Simulation summary

Formula	Case	Method	Remark	Transition level above valence band of In0.5Ga0.5As (+1/0) [eV]
arsenic dangling-bond site (2 Ga + 1 In back bonds) with extra H near the interface that Al2O3 forms with the (110) surface of In0.5Ga0.5As	0.6 Å into In0.5Ga0.5As from interface 1 (top (110) face of In0.5Ga0.5As, in contact with Al2O3)	TASK	one site in one model; one charge is only metastable; a lower structure may be missing; the same calculation in HSE06 missed its lab check	-0.29